DFT results

With r²SCAN+rVV10, harmonic, we obtain for As₂Te₄Zr₅ (space group C2/m, #12) a r2SCAN wavenumber of the lowest Γ-point optical phonon (negative when imaginary) of 59 1/cm, a r2SCAN maximum zone-center phonon frequency without the nonanalytic correction of 263 1/cm, a lowest wavenumber of the cell-doubling phonons calculated with r2SCAN (negative if imaginary) of 39 1/cm, a softest unstable phonon frequency calculated with the r2SCAN functional (negative, or 0 if there is none) of 0 1/cm, a max. phonon freq. (r2SCAN) of 265 1/cm and a first moment of the normalized r2SCAN phonon density of states of 145 1/cm.

Calculations on BCa₃N₃ (space group P4/mmm, #123) with r²SCAN, harmonic yield a r2SCAN wavenumber of the lowest Γ-point optical phonon (negative when imaginary) of 109 1/cm, a r2SCAN maximum zone-center phonon frequency without the nonanalytic correction of 1724 1/cm, a lowest wavenumber of the cell-doubling phonons calculated with r2SCAN (negative if imaginary) of 25 1/cm, a softest unstable phonon frequency calculated with the r2SCAN functional (negative, or 0 if there is none) of 0 1/cm, a max. phonon freq. (r2SCAN) of 1775 1/cm and a first moment of the normalized r2SCAN phonon density of states of 400 1/cm.

With r²SCAN, harmonic, we obtain for Al₂GeMgN₄ (space group Pmn2₁, #31) a r2SCAN wavenumber of the lowest Γ-point optical phonon (negative when imaginary) of 180 1/cm, a r2SCAN maximum zone-center phonon frequency without the nonanalytic correction of 802 1/cm, a lowest wavenumber of the cell-doubling phonons calculated with r2SCAN (negative if imaginary) of 136 1/cm, a softest unstable phonon frequency calculated with the r2SCAN functional (negative, or 0 if there is none) of 0 1/cm, a max. phonon freq. (r2SCAN) of 878 1/cm and a first moment of the normalized r2SCAN phonon density of states of 489 1/cm.

With r²SCAN, harmonic, we obtain for AgAsCaO₄ (space group Pnma, #62) a r2SCAN wavenumber of the lowest Γ-point optical phonon (negative when imaginary) of -12 1/cm, a r2SCAN maximum zone-center phonon frequency without the nonanalytic correction of 855 1/cm, a lowest wavenumber of the cell-doubling phonons calculated with r2SCAN (negative if imaginary) of -12 1/cm, a softest unstable phonon frequency calculated with the r2SCAN functional (negative, or 0 if there is none) of -12 1/cm and a max. phonon freq. (r2SCAN) of 877 1/cm.

Calculations on La₂O₉Si₃ (space group P6₃/m, #176) with r²SCAN, harmonic yield a r2SCAN wavenumber of the lowest Γ-point optical phonon (negative when imaginary) of 71 1/cm, a r2SCAN maximum zone-center phonon frequency without the nonanalytic correction of 1079 1/cm, a lowest wavenumber of the cell-doubling phonons calculated with r2SCAN (negative if imaginary) of 43 1/cm, a softest unstable phonon frequency calculated with the r2SCAN functional (negative, or 0 if there is none) of 0 1/cm, a max. phonon freq. (r2SCAN) of 1088 1/cm and a first moment of the normalized r2SCAN phonon density of states of 455 1/cm.

Calculations on SrZn₅ (space group Pnma, #62) with r²SCAN, harmonic yield a r2SCAN wavenumber of the lowest Γ-point optical phonon (negative when imaginary) of 43 1/cm, a r2SCAN maximum zone-center phonon frequency without the nonanalytic correction of 252 1/cm, a lowest wavenumber of the cell-doubling phonons calculated with r2SCAN (negative if imaginary) of 28 1/cm, a softest unstable phonon frequency calculated with the r2SCAN functional (negative, or 0 if there is none) of 0 1/cm, a max. phonon freq. (r2SCAN) of 252 1/cm and a first moment of the normalized r2SCAN phonon density of states of 129 1/cm.

Calculations on Mg₂O₈P₂Sr (space group P3̄, #147) with r²SCAN, harmonic yield a r2SCAN wavenumber of the lowest Γ-point optical phonon (negative when imaginary) of 80 1/cm, a r2SCAN maximum zone-center phonon frequency without the nonanalytic correction of 1192 1/cm, a lowest wavenumber of the cell-doubling phonons calculated with r2SCAN (negative if imaginary) of 30 1/cm, a softest unstable phonon frequency calculated with the r2SCAN functional (negative, or 0 if there is none) of 0 1/cm, a max. phonon freq. (r2SCAN) of 1262 1/cm and a first moment of the normalized r2SCAN phonon density of states of 473 1/cm.